Simulation summary

SnGe (F-43m) was studied in DFT-LDA, where its volume per atom equals 27 Å^3/atom.
The (001) face of orthorhombic LaInO₃ (5.8 Å thick layer) was studied in GGA-PBE, where its ionization energy equals 4.9 eV.